[r²SCAN+rVV10//rev-vdW-DF2] Al(EtCp) adsorbed on Al-terminated NiAl(100) (remark: the same calculation in rev-vdW-DF2 missed its lab check on binding energies; an adsorbate's ring lies on the surface, and has nearly left its metal): harmonic free energy of adsorption at 10 Pa (200 °C) = -1.39 eV, harmonic free energy of adsorption at 10 Pa (300 °C) = -1.07 eV, harmonic free energy of adsorption at 10 Pa (400 °C) = -0.76 eV
[rev-vdW-DF2] AlCl on the (100) surface of rhodium (remark: this method missed its lab check on binding energies): harmonic free energy of adsorption at 10 Pa (200 °C) = -2.60 eV, harmonic free energy of adsorption at 10 Pa (300 °C) = -2.36 eV, harmonic free energy of adsorption at 10 Pa (400 °C) = -2.13 eV
[optB88-vdW//rev-vdW-DF2] Cu(Me-amd) adsorbed on Al/Cu-terminated η2-CuAl(001) (axes b < c < a), Me-amd: N,N'-dimethylacetamidinate (remark: the same calculation in rev-vdW-DF2 missed its lab check on binding energies): harmonic free energy of adsorption at 10 Pa (200 °C) = -2.98 eV, harmonic free energy of adsorption at 10 Pa (300 °C) = -2.66 eV, harmonic free energy of adsorption at 10 Pa (400 °C) = -2.34 eV
[optB88-vdW//rev-vdW-DF2] Al(N(CH3)2)F2 on an Al-terminated D0₂₃-ZrAl3(110) slab (remark: the same calculation in rev-vdW-DF2 missed its lab check on binding energies): harmonic free energy of adsorption at 10 Pa (200 °C) = -1.27 eV, harmonic free energy of adsorption at 10 Pa (300 °C) = -0.98 eV, harmonic free energy of adsorption at 10 Pa (400 °C) = -0.70 eV
[rev-vdW-DF2] CH4 adsorbed on Al/Cu-terminated θ-CuAl2(101) (remark: this method missed its lab check on binding energies): harmonic free energy of adsorption at 10 Pa (200 °C) = 0.65 eV, harmonic free energy of adsorption at 10 Pa (300 °C) = 0.80 eV, harmonic free energy of adsorption at 10 Pa (400 °C) = 0.94 eV
[RPBE//rev-vdW-DF2] CH3 on Al-terminated Ni2Al3(10-11) (remark: the same calculation in rev-vdW-DF2 missed its lab check on binding energies): harmonic free energy of adsorption at 10 Pa (200 °C) = -1.09 eV, harmonic free energy of adsorption at 10 Pa (300 °C) = -0.87 eV, harmonic free energy of adsorption at 10 Pa (400 °C) = -0.64 eV
[optB88-vdW//rev-vdW-DF2] CH3CH2CH3 adsorbate on the Co/Si-terminated CoSi2(110) facet (remark: the same calculation in rev-vdW-DF2 missed its lab check on binding energies): harmonic free energy of adsorption at 10 Pa (200 °C) = 0.63 eV, harmonic free energy of adsorption at 10 Pa (300 °C) = 0.85 eV, harmonic free energy of adsorption at 10 Pa (400 °C) = 1.07 eV
[r²SCAN+rVV10//rev-vdW-DF2] SiCl3F adsorbed on the TiSi2 (131) facet terminated by silicon and titanium (C54 structure, a axis shortest, c axis longest) (remark: the same calculation in rev-vdW-DF2 missed its lab check on binding energies): harmonic free energy of adsorption at 10 Pa (200 °C) = 0.44 eV, harmonic free energy of adsorption at 10 Pa (300 °C) = 0.68 eV, harmonic free energy of adsorption at 10 Pa (400 °C) = 0.92 eV